First-principles data

Compound, Space group, Method, Density of states within about 0.2 eV of the Fermi level [states/eV per atom], Mean Fermi velocity [10⁵ m/s]
IrWTa2, Fm-3m, AM05, 0.688, 4.619